DFT results

## amorphous SiO₂ film surface with an areal OH density of 4.1/nm², reaction O-H* + RuO4 → O-RuO3(OH)* at a full inhibitor layer of benzotriazole (bound by benzotriazole + OH* → C6H4N3* + H2O; 2.1 per nm²), less one molecule per cell,, surface cell area 1.45 nm², p = 10 Pa
transition-state theory on r2SCAN+rVV10 results
remark: not checked against measurements; one patch of a glass that a learned potential made; the reference layer relaxed to a lower form; the slab has a lower form; with estimated vibrations
log10 of the prefactor of the reaction from the adsorbed state in s⁻¹ (250 °C): 11.2
log10 of the rate constant of the reaction from the adsorbed state in s⁻¹ (250 °C): 0.1

## bare α-Al2O3(0001), C atom (bonded to 3 H and N; one of 4 alike) of intact adsorbed W(NtBu)2(NMe2)2, coverage 0.73 per nm²
HSE06 ΔSCF on r2SCAN+rVV10 geometries results
remark: its lab check passed, but had no case like this
core-level C 1s binding energy (from the vacuum level of the adsorbate-free surface, calibrated to one measured line): 290.88 eV

## adsorbate-free W(110) against non-crystalline Si₃N₄ with 4.3 NH₂ and 4.3 NH per square nanometre, initial uptake of Mo(CO)6 after the inhibitor 1,2,4-triazole (100 Pa; a layer with a one-molecule gap in each cell wherever it stays), precursor partial pressure 10 Pa
transition-state theory on optB88-vdW//r2SCAN+rVV10 (no better than guessing on published processes) results
remark: r2SCAN+rVV10 missed its lab check on sticking probabilities; first steps on ideal surfaces, not a film's selectivity; one patch of a glass that a learned potential made; the slab has a lower form; this approach missed its lab check on selectivity; uptake on W(110) may be too high
log10 of the uptake rate on W(110) over that on Si3N4 (150 °C): 10.4
log10 of the uptake rate on W(110) over that on Si3N4 (250 °C): 9.2
log10 of the uptake rate on W(110) over that on Si3N4 (350 °C): 8.0

## 2H-WSe2 (P63/mmc), vacancy of Se next to a vacancy of W, 2H polytype, at the measured lattice, charge 0, atom: Se with 2 W at 2.49 to 2.50 Å and 1 Se at 3.14 Å, 2.6 Å from the defect
PBEsol ΔSCF on r2SCAN geometries results
remark: such values missed their lab check, which had only other elements
core-level Se 3d binding-energy shift (relative to the perfect crystal): -0.90 eV

## α-gallia (R3̄c, rhombohedral), Pd replacing Ga (Pd_Ga)
DD-RSH-CAM results
remark: this charge state isn't settled
distance from the Pd atom to its nearest neighbour, O (charge +3): 1.91 Å
displacement of the Pd atom from the lattice site (charge +3): 0.26 Å
distance from the Pd atom to its nearest neighbour, O (charge +2): 1.93 Å
displacement of the Pd atom from the lattice site (charge +2): 0.20 Å
distance from the Pd atom to its nearest neighbour, O (charge +1): 1.98 Å
displacement of the Pd atom from the lattice site (charge +1): 0.15 Å

## initially bare Si(100), with buckled dimers (p(2×2)), after adsorbing 3.4 F per nm², 1.18 nm² cell
r2SCAN+rVV10 results
remark: this method missed its lab check on level shifts
highest occupied level of the slab (relative to vacuum): -5.91 eV
lowest unoccupied level of the slab (relative to vacuum): -5.22 eV

## H:Si₀.₅Ge₀.₅(100)-(2×1) with both atoms of every dimer singly H-terminated, C atom (in C2H6N; bonded to 3 H and N; one of 2 alike) of reacted Sn(NMe2)4 (split into C6H18N3Sn (on Ge) and C2H6N (on Si)), θ = 0.82 nm⁻²
r2SCAN on r2SCAN+rVV10 geometries results
remark: one random arrangement of the alloy; other products may be lower
Bader charge of C (ground state): 0.39 e
Bader charge of C (with the core hole, counting its charge): -0.75 e
adsorbate's gain of Bader electrons with the core hole (which overstates the charge transfer): 0.17
range of the initial-state C 1s shifts over the like atoms (highest less lowest): 0.08 eV

## low-density a-InGaZnO₄ (ρ = 5.53 g/cm³), O atom (bonded to 2 In and 1 Ga; 3.40 Å from the defect) at an O vacancy (charge +2; the missing O was bonded to 2 In and 1 Ga; nearest metals In at 2.2 Å, Ga at 2.3 Å, In at 2.4 Å, In at 3.3 Å and Ga at 3.6 Å)
HSE06 on r2SCAN geometries results
remark: such values missed their lab check; a learned potential made the glass
quadrupole coupling C_Q of ¹⁷O: 4.66 MHz

## 5-layer stack of BN in Ab Bc Ab Bc Ca stacking, atomic planes listed from the bottom, A/B/C for anions and a/b/c for cations
DFT-LDA results
remark: not checked against measurements
lattice constant (fixed at the lone layer's): 2.489 Å
electrostatic potential step (vacuum above minus below): 298.8 mV
out-of-plane 2D polarization (positive upward): 2.646 pC/m

## an isolated pair of neutral Cr and Br atoms, lowest electronic state found, positive if the Br end is positive
scalar-relativistic r2SCAN results
dipole moment (0.6 Å apart): 2.76 D
dipole moment (0.7 Å apart): 1.96 D
dipole moment (0.8 Å apart): 1.46 D
dipole moment (0.9 Å apart): 0.51 D
dipole moment (1 Å apart): -0.05 D
dipole moment (1.1 Å apart): 0.30 D

## O_i defect in amorphous In-Zn oxide, cation ratio In:Zn = 5:1, at a site where it rests at charge 0 as a peroxide ion, with O bonded to In at 2.31 Å, In at 2.36 Å, In at 2.42 Å, and O bonded to Zn at 2.06 Å, In at 2.20 Å, In at 2.39 Å, Fermi level at the conduction band minimum, against ½O2
DD-PBE0 results
remark: a learned potential made the glass; not checked against measurements, and a related check on crystals missed; a single hole may be bound too weakly; one site in one model; a lower form of another sort isn't counted
formation energy (charge -1): 0.50 eV

## ZrH₃Cl⁻(g) → ZrH₃⁻(g) + Cl(g)
ωB97M-V//ωB97X-D3(BJ) results
remark: not checked against measurements; a ground state's spin is unsure
dissociation energy at 0 K: 5.75 eV

## a single Cu adatom on Ru(0001) with Ni in a quarter of its top layer
transition-state theory on PBEsol with r2SCAN+rVV10's prefactor results
remark: not checked against measurements; the added element's arrangement is assumed; only a scale, as the barrier is under 3 kT
rate per path of hopping in the easiest direction (400 °C): 1.6e+11 s⁻¹

## bismuth palladium oxide (Bi₂PdO₄) (I4cm, tetragonal), after r2SCAN structural relaxation
r2SCAN+SOC results
remark: it has a gap, or nearly one, in some functional, so may be no metal
mean Fermi velocity: 3.17 ×10⁵ m/s

## H substituting for one Mo atom at a depth of 1.1 Å in Si-terminated tetragonal MoSi₂(112), H sits at the side of the vacancy, whose formation is included
rev-vdW-DF2 results
remark: metastable, as the impurity lies lower away from the site
height of H above the clean surface's top atoms: 0.63 Å
displacement of H from the lattice site: 2.36 Å
distance from H to the nearest Si: 1.50 Å
Bader charge of H: -0.57 e
largest displacement of a host atom: 0.41 Å

## Ta3P (P42/nbc)
rev-vdW-DF2 results
shortest P-Ta distance: 2.572 Å
shortest Ta-Ta distance: 2.665 Å

## C + Os system (two neutral atoms in free space), lowest-energy electronic solution found, classical scattering integral over the repulsive part of the pair potential, energy as E_CM
scalar-relativistic PBE0 results
remark: not checked against measurements
momentum-transfer cross section (at 100 eV): 2.54 Å²
momentum-transfer cross section (at 300 eV): 1.59 Å²
momentum-transfer cross section (at 1000 eV): 0.801 Å²
momentum-transfer cross section (at 3000 eV): 0.376 Å²

## amorphous In-Ga-Zn oxide (In:Ga:Zn = 1:2:1), O atom (neighbours Ga at 1.86 Å (which has 4 O), Ga at 1.92 Å (5 O), In at 2.08 Å (6 O); 2.45 Å from the defect) at interstitial H (charge -1; as H on metal; nearest metals Zn at 1.7 Å, Ga at 1.9 Å, Ga at 2.5 Å, Ga at 2.8 Å and Zn at 3.1 Å)
r2SCAN meta-GGA results
remark: not checked against measurements; a learned potential made the glass; usually not the lowest form at this charge; includes a lasting rearrangement of the glass; without the cell's charged background, about 0.2 eV higher per unit of positive charge; with the core hole its sign may differ
initial-state O 1s binding-energy shift (relative to its element's mean in the defect-free film): -0.34 eV
initial-state O 1s binding-energy shift (relative to the same atom without the defect): -0.95 eV

## elementary step MoF₆(ads) + Si(ads) → MoF₅(ads) + SiF(ads) on the Si-terminated (110) surface of Mo₅Si₃
rev-vdW-DF2 results
remark: the saddle is only one stage's, and another may be higher; DFT didn't follow the whole path
Mo-F distance in the transition state (breaking bond): 1.92 Å
F-Si distance in the transition state (forming bond): 2.66 Å
magnitude of the transition state's imaginary frequency (rigid slab): 49 cm-1
net Bader charge on the adsorbate in the transition state: -0.80 e
zero-point correction to the forward barrier: -0.02 eV

## an isolated pair of neutral Li and Be atoms, lowest electronic state found, classical scattering by the repulsive part of the potential, Li striking Be at rest, by laboratory energy
scalar-relativistic r2SCAN results
remark: not checked against measurements
nuclear stopping cross section (at 177 eV): 59.6 eV Å²
nuclear stopping cross section (at 531 eV): 70.0 eV Å²
nuclear stopping cross section (at 1770 eV): 60.0 eV Å²

## aqueous conversion of [Si(C2H4NO2)2(OH)4]²⁻ (octahedral, singlet, ligand bound by 2 amine N) to [SiO(C2H4NO2)2(OH)2]²⁻ (trigonal bipyramidal, singlet, ligand bound by 2 amine N), balanced by liquid water; ligand, in any protonation state: glycinate
ωB97M-V/SMD//B3LYP-D4 with no outer waters results
remark: not checked against measurements
standard Gibbs energy change at 25 °C: 7.7 kJ/mol

## gas-phase dissociative electron attachment e⁻ + AcOEt → OEt + CH3CO⁻, parent molecule: ethyl acetate
r2SCAN-D4//ωB97X-D3(BJ) results
remark: not checked against measurements; a structure keeps a stray imaginary mode
thermochemical threshold energy at 0 K: 3.71 eV

## Si–Si bond scission by OH⁻ in water for the silicon model cluster SiH(SiH₃)(OH)–SiH₃, 1 M etchant, 3 more waters treated explicitly, associative channel
ωB97M-V/SMD//B3LYP-D4 results
remark: this method missed its lab check
Gibbs energy barrier at 25 °C (largest rise from the reactants or any minimum reached first): 48.9 kJ/mol
log10 of the Eyring rate per bond in s⁻¹ (25 °C, 1 mol/L of etchant): 4.2
log10 of the second-order Eyring rate constant per bond in L mol⁻¹ s⁻¹ (25 °C, dilute limit): 6.7

## amorphous In-Zn oxide (In:Zn = 1:3), Zn atom (bonded to 4 O; 3.70 Å from the defect) at an O vacancy (charge 0; the missing O was bonded to 2 In and 1 Zn; nearest metals Zn at 1.6 Å, In at 1.9 Å, In at 2.3 Å, Zn at 2.7 Å and Zn at 3.1 Å)
HSE06 on r2SCAN geometries results
remark: such values missed their lab check; a learned potential made the glass; it may ionize in a larger cell; the sign means little, as η is near 1
quadrupole coupling C_Q of ⁶⁷Zn: -14.4 MHz

## a free-standing (111) film of 5 cation layers cut from polar orthorhombic (Pca21) Hf0.5Zr0.5O2, polar axis c, Hf and Zr in alternate planes, with 1 × (F⁻ added on the positive face and H⁺ added on the negative face) per 45 Å² cell
r2SCAN+rVV10 results
remark: not checked against measurements
polar displacement in the film's middle as a share of the bulk's (along the bulk's direction): 103 %
polar displacement of the cations relative to the anions in the film's middle (in-plane magnitude): 0.241 Å
polar displacement of the cations relative to the anions in the film's middle (toward the positive face): 0.177 Å

## 4H-carborundum (P6₃mc, hexagonal), Pt replacing C (Pt_C), 4H, C(k) site, neutral charge state
r2SCAN + T-matrix results
remark: not checked against measurements
resonant phonon-scattering frequency: 3.2 THz

## amorphous phase of In-Ga-Zn-O with 1:3:6 cation stoichiometry, O atom (bonded to 3 Zn; 2.68 Å from the defect) at an O vacancy (charge +2; the missing O was bonded to 1 Ga and 3 Zn; nearest metals Zn at 2.2 Å, Ga at 2.5 Å, Zn at 2.6 Å, Zn at 2.7 Å and Zn at 3.4 Å)
r2SCAN meta-GGA results
remark: not checked against measurements; a learned potential made the glass; without the cell's charged background, about 0.2 eV higher per unit of positive charge; with the core hole its sign may differ
initial-state O 1s binding-energy shift (relative to its element's mean in the defect-free film): -0.30 eV
initial-state O 1s binding-energy shift (relative to the same atom without the defect): 0.02 eV

## rutile TiO2 (P42/mnm), Al on Ti's site
DD-RSH-CAM results
remark: this method missed its lab check on levels
zero phonon line (electron capture at charge 0): 3.11 eV
relaxation energy (electron capture at charge 0): 1.59 eV
mean phonon energy (electron capture at charge 0): 60 meV
lower bound on the Huang Rhys factor (electron capture at charge 0): 26.5
classical barrier to nonradiative capture (electron capture at charge 0): 0.37 eV
emission peak if radiative (electron capture at charge 0): 1.52 eV

## CsCl-type LuPd, J ⟂ [101̄] within the (111) surface plane, single crystal, Fuchs-Sondheimer-type diffuse surfaces with p = 0
r2SCAN + a Boltzmann size-effect model results
remark: not checked against measurements; its bulk resistivity comes from a calculation that missed its lab check
square-wire resistivity at 295 K (5 nm wide): 26.5 μΩ cm
square-wire resistivity at 295 K (10 nm wide): 16.7 μΩ cm
square-wire resistivity at 295 K (20 nm wide): 11.9 μΩ cm

## La₂O₃(0001) (hexagonal, bare surface), reaction La* + 3 CH3OH(g) → La vacancy holding 3 H + La(OCH3)3(g) at a top La atom (originally bonded to 6 O), surface area of 1.20 nm² per cell
rev-vdW-DF2//r2SCAN+rVV10 results
remark: r2SCAN+rVV10 missed its lab check on which materials etch
overall reaction energy per atom removed: 0.68 eV

## MoO₂Cl₂* dissociation to MoOCl₂* + O* on Si/Mo(110) with 10.7 Si atoms/nm², in-plane cell area 1.12 nm²
r2SCAN+rVV10//rev-vdW-DF2 results
remark: the same calculation in rev-vdW-DF2 missed its lab check on clean surfaces' barriers; an adsorbed state may be short-lived; the barrier may be too high, as the path starts above the reactants' lowest state; the saddle has no imaginary mode on a rigid slab; the surface itself rearranges
activation barrier from the adsorbed reactant: 0.89 eV

## BMe3 adsorbed on bare TiN(100), coverage 0.86 per nm², intact
rev-vdW-DF2 results
remark: the same calculation in r2SCAN+rVV10 missed its lab check
adsorption energy (negative if bound): -0.85 eV